reconstructed amorphous Al$_{2}$O$_{3}$ with OH, plus 5.4 HF per nm², recoil ejection of AlF2 from the surface, AlF$_{2}$ given 10.2 eV along the outward surface normal as one unit, bound by 2 Al-O and 1 Al-F bonds, Al 1.29 Å beneath the top atom, 1.11 nm² cell, T = 0 K, one MD run, leaving fragment counted as the kicked atoms and any ligands that stayed on them, without those that detached
functional: r2SCAN molecular dynamics
remark: may be off, as the trajectory didn't conserve energy well; a learned potential made the glass
rise of the departing fragment (at 10.3 fs): 0.55 Å
rise of the departing fragment (at 20.8 fs): 1.06 Å
rise of the departing fragment (at 32.8 fs): 1.54 Å
rise of the departing fragment (at 47.8 fs): 2.02 Å
rise of the departing fragment (at 65.8 fs): 2.51 Å
rise of the departing fragment (at 98.17 fs): 3.00 Å

cubic silicon in Fd$\bar{3}$m, cubic, Sb_Si at the vacancy-type Frank partial, Burgers vector 1/3⟨111⟩, line along ⟨110⟩, fault plane (111), core structure: 5/7 ring, with every atom fourfold, one defect per 15.4 Å of line
functional: HSE06 on r2SCAN geometries
remark: the same calculation in r2SCAN missed its lab check
binding energy to the dislocation (positive if they attract, charge +1): 0.46 eV

tetragonal titanium dioxide in P4$_{2}$/mnm, tetragonal, rutile-type structure, uniaxial tension along [100], other stresses relaxed
functional: r²SCAN
remark: past the first instability in r2SCAN
strain energy (at 32.5% tensile strain): 425.6 meV/atom
strain energy (at 35% tensile strain): 470.7 meV/atom

a 4-atom In cluster on α-cristobalite SiO2(101) with 2.4 OSiMe3 and 2.4 OH per nm², lowest form found, unreacted with the surface
functional: GGA-PBEsol
remark: the same calculation in r2SCAN+rVV10 missed its lab check; an atom lies within the surface; may include a change of the surface itself; includes the cost of raising sunken adatoms to the surface; the flat form isn't level
binding energy per atom against isolated adatoms (positive if bound): 0.93 eV
energy to detach one atom as an isolated adatom: 1.71 eV

amorphous In-Zn oxide (In:Zn = 1:5), Zn atom (with a share of the trapped electrons; neighbours O at 1.95, 1.95 and 2.25 Å; nearest metal Zn at 2.35 Å; 2.14 Å from the defect) at an O vacancy holding one H (charge -1; as H on metal; the missing O was bonded to 1 In and 3 Zn; nearest metals Zn at 1.9 Å, Zn at 2.0 Å, Zn at 2.1 Å, In at 2.6 Å and Zn at 3.1 Å)
functional: HSE06 on r2SCAN geometries
remark: such values missed their lab check; a learned potential made the glass; metals trap two of the electrons, and in HSE06 such forms are almost never as stable as charge +1
quadrupole coupling C_Q of ⁶⁷Zn: 33.2 MHz
field-gradient asymmetry η: 0.85

C replacing Si at the Σ = 9 (221)[1$\bar{1}$0] symmetrical tilt grain boundary in C1 (fluorite) CoSi$_{2}$, solute coverage 0.79 atoms/nm²
functional: GGA-PBEsol
remark: not checked against measurements
segregation energy from the same sort of site in bulk CoSi2 (negative if bound) (most stable site): -1.20 eV

amorphous Si$_{2}$N$_{2}$O terminated with 1.7 NH$_{2}$, 3.4 OH and 3.4 NH groups per nm², etch step (*NH)2(*O)SiF + HCl(g) → (*NH)2SiClF + *OH (HCl breaking the Si-O back bond), at the Si initially coordinated to one F (1.59 Å), one O (1.64 Å) and two N (1.69, 1.71 Å), cleavage of its 1.64 Å bond, 1.18 nm² surface cell
functional: HSE06-D3(BJ)//r2SCAN+rVV10
remark: one patch of a glass that a learned potential made; one site of one small amorphous model; the surface is metastable, as it has a lower form
theoretical gap of the thin slab with its surface states (before the step): 5.19 eV
highest occupied level of the slab (before the step, relative to vacuum): -6.20 eV
lowest unoccupied level of the slab (before the step, relative to vacuum): -1.01 eV
theoretical gap of the thin slab with its surface states (at the transition state): 5.24 eV

reaction Ir(EtCp)(chd)* → Ir(chd)* + (EtCp)* on Ir(111) precovered with 5.6 NH per nm², 1.61 nm² cell, chd: 1,3-cyclohexadiene
functional: harmonic transition-state theory on r2SCAN+rVV10//rev-vdW-DF2
remark: the same calculation in rev-vdW-DF2 missed its lab check on clean surfaces' barriers; counts from the reactant's rearranged layer; the top may be too high, as its layer is in a higher form than the reactant's; the search may have missed a lower arrangement of the layer; the path may rise further; only an estimate, as no saddle converged; may be too fast, as any rise to the separated fragments isn't counted
log10 of the reaction probability per collision from the gas (300 °C, if the layer doesn't block it): -10.4

GeSe glass, reaction Ge-Ge + H2S → Ge-SH + H-Ge of one molecule with one Ge-Ge bond, at a representative 2.6 Å bond whose attacked Ge binds 3 Se and 1 Ge and whose leaving Ge binds 2 Se and 1 Ge at 94° and 103° to the bond
functional: rev-vdW-DF2 on r2SCAN+rVV10 geometries
remark: not checked against measurements; a learned potential made the glass; other bonds change too
energy of the molecule beside the bond before it reacts (relative to the free gas and the empty glass): 0.72 eV

reconstructed clean monoclinic HfO$_{2}$(001) in which each replaced O then gave way to 2 F, at 11.4 per nm², recoil ejection of HfF from the surface, E$_{kick}$ = 22.13 eV away from the surface along its normal, on HfF as a whole incl. bridging ligands, single run, 3 Hf-O, 3 Hf-F and 1 F-Hf anchoring bonds, Hf 1.41 Å below the topmost atom, 1.06 nm² cell, 0 K, fragment tracked as kicked atoms with attached ligands, dissociated ones removed
functional: r2SCAN molecular dynamics
remark: may be off, as the trajectory didn't conserve energy well
kinetic energy of the departing fragment along the normal (at 313.66 fs): 2.00 eV
kinetic energy of the departing fragment along the normal (at 351 fs): 2.21 eV

gallium arsenide, cobalt-for-gallium substitution, charge -1, spin 3/2, about Td symmetry, nucleus: Co with 4 As at 2.42 Å, part of the defect and with the most spin
functional: r2SCAN on HSE06 geometries
remark: not checked against measurements
quadrupole coupling eQVzz/h of ⁵⁹Co: 0.00 MHz

amorphous gallium-zinc oxide (2:1 Ga:Zn), Zn atom (bonded to 4 O; to 5 O without the defect; 2.36 Å from the defect) at an O vacancy holding one H (charge +1; as H on metal; the missing O was bonded to 2 Ga and 2 Zn; nearest metals Ga at 2.2 Å, Zn at 2.4 Å, Ga at 2.4 Å, Zn at 2.6 Å and Ga at 3.5 Å)
functional: LAK on r2SCAN geometries
remark: such values missed their lab check; a learned potential made the glass
quadrupole coupling C_Q of ⁶⁷Zn: -23.5 MHz

hexagonal aluminum nitride in P6$_{3}$mc, hexagonal, interstitial O at the core of the pure screw threading dislocation with b = [0001], [0001] Burgers vector, [0001] line, energetically preferred core among those found, defect–defect distance along the line 10.0 Å
functional: HSE06 on r2SCAN geometries
remark: the same calculation in r2SCAN missed its lab check in Si
binding energy to the dislocation (positive if they attract, charge 0): 6.23 eV
binding energy to the dislocation (positive if they attract, charge +2): 6.78 eV
binding energy to the dislocation (positive if they attract, charge -2): 5.81 eV

tetragonal Ti$_{2}$CN in I4$_{1}$/amd, tetragonal, diffusion of interstitial zinc, ordered phase of the alloy
functional: r²SCAN
Bader charge of Zn (at the transition state): 0.60 e
magnetic moment of Zn (at the transition state): 0 μB
relaxation volume (at the transition state): 20.4 Å³
shortest Zn-N distance (at the transition state): 1.79 Å
shortest Zn-C distance (at the transition state): 1.83 Å
shortest Zn-Ti distance (at the transition state): 2.10 Å

diffusion of the pair of substitutional B and a vacancy on Si sites along the coincidence interface of tetragonal MoSi2(110) with Ta-terminated WC-type TaN(0001), 4:9 lattice match, 0.1° rotation, strains of 2.8% and 2.5% in TaN
functional: RPBE
remark: the same calculation in r2SCAN missed its lab check; an idealized interface
segregation energy from the same defect in bulk MoSi2 (negative if bound): -2.35 eV

amorphous InGaZnO_x (In/Ga/Zn molar ratio 10/1/1), Ga atom (neighbours O at 1.80, 1.82, 1.87 and 1.87 Å; nearest metal Zn at 3.03 Å), defect-free quenched configuration #6
functional: LAK ΔSCF on r2SCAN geometries
remark: not checked against measurements; a learned potential made the glass
core-level Ga 2p binding-energy shift (relative to its element's mean in the defect-free film): -0.27 eV